Simulation summary

BeHgMgTe3 (space group Imm2) | GAM (remark: without LO-TO splitting) | highest optical phonon frequency at Γ: 407 cm^-1
Ni2Si (space group Fm-3m), on the lattice of Ir2Si | HSEsol | average DOS within approximately ±0.2 eV of the Fermi level: 0.588 states/eV per atom | largest single-site spin moment (m_max): 0.000 μB
SnLa2BaO6 (space group R3, rhombohedral), at the lattice parameters of SrLa2SnO6 | r²SCAN | frequency of the lowest Γ-point optical mode (negative values denote imaginary frequencies): 100.7 cm^-1
GaIn2Te3 (space group P-3m1, trigonal), -2% (0001) biaxial strain | PBEsol | average volume per atom: 27.1 A^3/atom
ordered Ba2Sb0.75P0.25 (space group Amm2, orthorhombic) | PBEsol (remark: doubtful) | average DOS within approximately ±0.4 eV of the Fermi level: 0.661 states/eV per atom
barium aluminum niobate (space group Fm-3m, cubic), 1.5 GPa | r²SCAN (remark: without LO-TO splitting) | highest optical phonon frequency at Γ: 770 cm^-1
chalcopyrite MgSiP2 (space group I-42d), -1.5% uniaxial strain along [001] | r²SCAN | unit-cell edge length a: 5.744 Å | unit-cell parameter c: 10.03 Å | mass per unit volume: 2.294 g/cm³ | avg. NN distance rNN: 2.321 Å | shortest bond length from P to its first coordination sphere: 2.247 Å | maximum distance from P to its first-shell neighbors: 2.247 Å; vs experiment: unstrained MgSiP2 (chalcopyrite, I-42d): a = 5.718 Å (298 K), density 2.29 g/cm³ (from lattice constants)
LiPtTi4 (space group P4/mmm, tetragonal), -2.4% (110) biaxial strain | r²SCAN | lattice strain Δd/d0 of the (110) planes: 1.687 %
Sn3TiS3Se5 (space group P3m1, trigonal), +1.6% uniaxial deformation along [1-100] | r2SCAN+D3(BJ) | frequency of the lowest Γ-point optical mode (negative values denote imaginary frequencies): 15.49 cm^-1
YCsSe2 (space group R-3m, rhombohedral) | r2SCAN-L | theoretical Eg^dir: 2.739 eV
Mn2AlGe (space group I4mm), +2% uniaxial strain along [110] | LDA | frequency of the lowest Γ-point optical mode (negative values denote imaginary frequencies): 105.8 cm^-1
Mo2Ti (space group Cmmm, orthorhombic), at the lattice parameters of TiNb2 | BEEF-vdW | average DOS within approximately ±0.2 eV of the Fermi level: 1.351 states/eV per atom